Computed values

crystal  symmetry  method  result
Y6SiTe7  P-1  HSE  calculated least direct gap 1.01 eV
RbSc3Te5  C2/m, #12  HSE  calculated least direct gap 1.23 eV; calculated band gap with spin-orbit coupling 0.81 eV
Mg4Mo6O15  Fmm2  HSE  calculated least direct gap 2.70 eV
Ca3CdZnAs2S2  R3m, #160  HSE  calculated least direct gap 1.76 eV; calculated band gap with spin-orbit coupling 1.51 eV